Cu3P (P-3m1), r2SCAN structure / r²SCAN + Boltzmann transport with a constant mean free path (remark: this method missed its lab check; the lattice has imaginary phonons at 295 K in one or more functionals) / apparent Hall density at T = 295 K based on the magnitude of the average R_H 3.86 ×10²² cm⁻³ / μ_Hall/ℓ (T = 295 K, MFP ℓ in nm) 1.18 cm² V⁻¹ s⁻¹
a-InGaZnO4 at a low density of 4.75 g/cm³, In atom (neighbours O at 2.11, 2.11 and 2.14 Å; nearest metal Zn at 3.33 Å; 2.36 Å from the defect) with the most spin in its sphere at an O vacancy (charge +1; the missing O was bonded to 1 In, 1 Ga and 2 Zn; nearest metals Zn at 2.1 Å, Ga at 2.2 Å, In at 2.4 Å, Zn at 2.9 Å and Zn at 2.9 Å) / LAK on r²SCAN geometries (remark: not checked against measurements; a learned potential made the glass; the isotropic part lacks core polarization; this form is never the stable one in HSE06) / isotropic ¹¹⁵In HFCC 6823 MHz / A_min(¹¹⁵In) (hyperfine principal value of smallest magnitude) 6723 MHz / ¹¹⁵In A-tensor principal value (middle by absolute value) 6726 MHz / largest-magnitude principal value of the ¹¹⁵In hyperfine tensor 7021 MHz
product complex for the gas-phase protonolysis reaction IrF6 + HCOOH → Ir(HCOO)F5 + HF, spin-3/2 state / ωB97X-D3(BJ) / ΔS(298 K, 1 bar) relative to separated reactants -119.7 J/(mol K) / net Hirshfeld charge on the first reactant moiety -0.44 e / spin density summed over the first reactant's atoms 2.00
pristine W(110), HfCl4 adsorbed on a full inhibitor layer of tris(dimethylamino)(methyl)silane (bound by SiMe(NMe2)3 → SiC5H15N2* + C2H6N*; 1.3 per nm²), cell footprint 1.48 nm², gas pressure set to 10 Pa / transition-state theory on optB88-vdW//r²SCAN+rVV10 (remark: not checked against measurements; with estimated vibrations) / log10(θ) at adsorption-desorption equilibrium for the intact molecule, 250 °C, reactions ignored -7.9
silyl-transfer reaction InF3 + SiH4 → In(SiH3)F2 + HF in the gas phase / ωB97M-V//ωB97X-D3(BJ) / Eckart-barrier tunneling enhancement factor at the highest saddle point at 100 °C 3.4 / Eckart-barrier tunneling enhancement factor at the highest saddle point at 200 °C 2 / Eckart-barrier tunneling enhancement factor at the highest saddle point at 300 °C 1.6 / Eckart-barrier tunneling enhancement factor at the highest saddle point at 400 °C 1.4
gas-phase ion-pair process e⁻ + C2H3 → CH2⁺ + CH⁻ + e⁻, parent molecule: vinyl radical / CCSD(T)//ωB97X-D3(BJ) (remark: not checked against measurements) / thermodynamic threshold energy at 0 K 16.13 eV
SiGe (space group F-43m) doped with 8.7×10²⁰ cm⁻³ C occupying 3.7% of the Ge sublattice, chemically ordered alloy, periodic neutral impurities, r2SCAN lattice of the undoped host, spin-orbit coupling neglected / LAK on r²SCAN geometries (remark: the same calculation in HSE06 missed its lab check; other states lie between the host-like edges) / calculated doping-induced change in the separation of the host-like conduction and valence band edges -0.064 eV
breakup of the free negative ion C2F5I⁻ into C2F5⁻ and I fragments, parent molecule: pentafluoroiodoethane / ωB97M-V//ωB97X-D3(BJ) (remark: not checked against measurements) / 0 K dissociation energy 1.63 eV
gas-phase dissociation ZrCl(OEt) → Zr(OEt) + Cl / ωB97M-V//ωB97X-D3(BJ) (remark: not checked against measurements; a ground state's spin is unsure) / energy required to break the bond at T = 0 K 5.08 eV
dissociative ionization of gaseous Al(SH)2 to Al(SH)⁺ + SH + 2e⁻ by electron impact / CCSD(T)//ωB97X-D3(BJ) (remark: not checked against measurements) / thermodynamic threshold energy at 0 K 10.84 eV
decomposition of surface-bound HCO to surface-bound CH and oxygen adatom on Mo(110) / rev-vdW-DF2 (remark: this method missed its lab check) / intrinsic activation energy of the surface step, from the adsorbed reactant 0.30 eV
monoclinic hafnium(IV) oxide (P2_1/c), Hf vacancy (V_Hf), spin-polarized, total moment 1 μB at charge state +1 and 0 μB at charge state 0 / DD-r²SCAN (remark: the same atoms are lower as another defect; the carrier changes its orbital on the way; such barriers missed their lab check, and real ones can be far lower) / classical electron-capture energy barrier from the crossing of the configuration-coordinate curves, initial charge +1 2.27 eV
Pd interstitial in a-WN, largest-void insertion with ionic relaxation, mean of the per-site values / r²SCAN (remark: a learned potential made the glass) / Bader partial charge of palladium at the transition state of the lowest-activation-energy hop 0.18 e / QTAIM atomic volume of Pd at the saddle point of the hop with the smallest migration barrier 15.8 Å^3 / m_Pd at the transition state (TS) of the lowest-barrier hop 0.0 Bohr magnetons / nearest-neighbor distance of Pd at the saddle point of the lowest-barrier hop 2.06 Å
amorphous In-Ga mixed oxide with a molar In-to-Ga ratio of 1:2, In atom (neighbours O at 2.06, 2.10, 2.11, 2.17 and 2.30 Å; nearest metal Ga at 2.92 Å; 4.73 Å from the defect) at an O vacancy (charge +1; the missing O was bonded to 2 In and 1 Ga; nearest metals Ga at 1.9 Å, In at 2.1 Å, In at 2.4 Å, Ga at 3.0 Å and Ga at 3.4 Å) / r²SCAN (remark: not checked against measurements; a learned potential made the glass; this method's Ga and In couplings were 30 to 70% too small in two measured radicals; the isotropic part lacks core polarization; this form is never the stable one in HSE06) / isotropic ¹¹⁵In HFCC 133 MHz / A_min(¹¹⁵In) (hyperfine principal value of smallest magnitude) 129 MHz / ¹¹⁵In A-tensor principal value (middle by absolute value) 129 MHz / largest-magnitude principal value of the ¹¹⁵In hyperfine tensor 142 MHz
O2 adsorbed on fluorinated α-Al2O3(0001), with 15.3 bridging F per nm², coverage 0.73 per nm², intact / r²SCAN+rVV10 / net Bader charge of the adsorbate 0.00 e / vacuum energy level shift on adsorption 0.00 eV / absolute net spin population of the adsorbate from Hirshfeld analysis 1.99 Bohr magnetons
gas-phase In(CH3)3 + Al(C2H5)3 ligand-exchange product complex before dissociation into In(C2H5)(CH3)2 and Al(C2H5)2(CH3), multiplicity: singlet / ωB97X-D3(BJ) / ΔS(298 K, 1 bar) relative to separated reactants -214.9 J/(mol K) / In···Al separation in the additional bonding contact between the reactants 2.69 Å / Mayer bond order of the additional In–Al bond between the two reactants 0.15 / In···C separation in the additional bonding contact between the reactants 2.39 Å / Mayer bond order of the additional In–C bond between the two reactants 0.38 / C···Al separation in the additional bonding contact between the reactants 2.12 Å
the reaction Si3H8* + I* → SiH3SiH2SiH2* + HI* on Si-terminated tetragonal MoSi2(112) / r²SCAN+rVV10//rev-vdW-DF2 (remark: the same calculation in rev-vdW-DF2 missed its lab check) / activation energy relative to the separately adsorbed reactants 1.19 eV
asymmetric Σ3 (11-1)/(-1-15) tilt boundary about [1-10] in rock-salt-structured HfN / RPBE (remark: not checked against measurements) / separation work 2.21 J/m²
supported Mo_4 cluster on bare GaN(10-10), without surface reaction / GGA-PBEsol (remark: the same calculation in r2SCAN+rVV10 missed its lab check; rests on an intact structure that is metastable against reacting with the surface) / energy of the heaped or upright form less the flat-lying form 0.54 eV
gas-phase dissociation Ti(CH2SiMe3)Cl3 → TiCl3 + CH2SiMe3 / r²SCAN-D4//ωB97X-D3(BJ) (remark: not checked against measurements) / energy required to break the bond at T = 0 K 2.46 eV
clean Si(100)-p(2×2) with buckled dimers, C atom (bonded to 2 C and O) of intact adsorbed hexafluoroacetylacetone (enol), surface coverage 0.85 nm⁻² / HSE06 ΔSCF on r²SCAN+rVV10 geometries (remark: its lab check passed, but had no case like this; less sure, as electrons probably drifted into a level that the hole pulls down) / C 1s BE (vs. E_vac of the adsorbate-free surface, one-point calibration to experiment) 291.83 eV
amorphous SiO2 with a surface OH density of 4.1 nm⁻², band of the bend of OH bonded to Si (the highest in wavenumber of 3 such; one mode per cell) at the reacting site before the step O-H* + Si(nPr)(OMe)3 → O-Si(nPr)(OMe)2* + MeOH, slab model with a cell area of 1.5 nm² / r²SCAN+rVV10 (remark: not checked against measurements; one small patch, and a learned potential made the glass) / out-of-plane IR intensity per cell 11 km/mol
amorphous In-Ga-Zn oxide (In:Ga:Zn = 1:1:2), Zn atom (bonded to 5 O; 3.52 Å from the defect) at an O vacancy holding one H (charge +1; as H on metal; the missing O was bonded to 2 In and 2 Zn; nearest metals Zn at 1.9 Å, In at 2.1 Å, In at 2.5 Å, Zn at 3.0 Å and Ga at 3.4 Å) / HSE06 on r²SCAN geometries (remark: such values missed their lab check; a learned potential made the glass) / ⁶⁷Zn NMR quadrupolar coupling parameter C_Q 15.1 MHz
LuB2C2 (P4/mbm), at the r2SCAN equilibrium geometry / r²SCAN + spin-orbit coupling + Boltzmann transport with a constant relaxation time (remark: the same calculation in r2SCAN missed its lab check on Hall coefficients for a constant mean free path) / ordinary Hall coefficient R_0 at 295 K in a weak field parallel to a (negative for electron-like carriers) -2.36 ×10⁻¹⁰ m³/C / low-field ordinary Hall coefficient R_H at 295 K for B ∥ c -2.88 ×10⁻¹⁰ m³/C / direction-averaged ordinary low-field Hall coefficient R_H at 295 K (negative for electrons) -2.53 ×10⁻¹⁰ m³/C